Computed values

Q: What does transition-state theory on rev-vdW-DF2//r²SCAN+rVV10 (no better than guessing on published processes) give for the initial uptake of HfCl4 after the inhibitor diethyl sulfide (100 Pa; a layer with a one-molecule gap in each cell wherever it stays) on pair of bare Ru(0001) and, as its reference, amorphous HfO2 with 6.7 OH/nm² (precursor at 10 Pa) (remark: this method missed its lab check on sticking probabilities; first steps on ideal surfaces, not a film's selectivity; one patch of a glass that a learned potential made; this approach missed its lab check on selectivity; uptake on HfO2 may be too high; uptake on Ru(0001) is rough)?
A: The log10 of the uptake rate on Ru(0001) over that on HfO2 (150 °C) is 0.0, the log10 of the uptake rate on Ru(0001) over that on HfO2 (250 °C) is 0.0 and the log10 of the uptake rate on Ru(0001) over that on HfO2 (350 °C) is 0.0.